Computed values

Within PBEsol, vacancy-assisted diffusion of substitutional Al on Nb sites in niobium (Nb) [Im-3m] (path: the lowest for long-range travel) (remark: this method makes the host too soft in shear; a rival form or path lies close; an unconfirmed saddle; this method missed its lab check) is found to have a biaxial strain sensitivity of the activation energy for migration, (110) plane, tension positive, signed minimum over orientations of -51 meV/%, a biaxial strain sensitivity of the activation energy for migration, (110) plane, tension positive, signed maximum over orientations of 34 meV/% and a dE_m/dε (uniaxial stress ∥ [100], tensile ε > 0) of -5 meV/%.